DFT results

polar orthorhombic hafnium(IV) oxide in Pca21, Ni in an interstitial position; r²SCAN with HSE06 band edges (remark: a lower state may be missing; less sure for a partly filled d or f shell; the host's gap may be too narrow); E(+3/+2) - E_VBM: 1.08 eV; E_CBM - E(+3/+2): 5.00 eV; E(+2/+1) - E_VBM: 2.61 eV; E_CBM - E(+2/+1): 3.47 eV; E(+1/0) - E_VBM: 3.93 eV; E_CBM - E(+1/0): 2.15 eV